Calculated properties

According to r²SCANh, CrF2 [P21/c] has a calculated band gap of 3.15 eV. According to DFT-HSE06, rhombohedral PtBrCl [R-3m, no. 166] has a calculated band gap of 2.76 eV.